Computed values

Crystal  System  Functional  Remark  Eth (thermochemical, 0 K) [eV]
gas-phase EI fragmentation pathway SiF2(NCO) + e⁻ → SiF(NCO) + F⁺ + 2e⁻  -  r2SCAN-D4//ωB97X-D3(BJ)  not checked against measurements  22.44
gas-phase dissociative ionization e⁻ + hmds → (CH3)2SiNSi(CH3)3⁺ + CH3 + 2 e⁻  parent molecule: bis(trimethylsilyl)aminyl radical  r2SCAN-D4//ωB97X-D3(BJ)  not checked against measurements  9.09